Simulation summary

At the r2SCAN level, the point defect Zn_Ag (13-fold site) in Cu3Ag2 (space group P4/nmm) (site fraction 1/16) shows a cell length a of 2.895 Å, a c-axis lattice parameter of 16.36 Å, an average bond length at the dopant site (13 nearest neighbors) of 2.807 Å and a change in average atomic volume of -0.659 %. According to r2SCAN, the point defect In_Al (next to 9 Al and 3 Ga) in Al6Ga2Ag3 (space group R-3m) (site fraction 1/24) has a cell length a of 2.939 Å, a c-axis lattice parameter of 73.54 Å, an average bond length at the dopant site (12 nearest neighbors) of 2.935 Å and a change in average atomic volume of 1.442 %.